formula & symmetry & functional & total magnetic moment per atom [μB per atom] \\
\hline
Hf2Pd2In & P4/mbm & GGA-PBEsol & 0.00 \\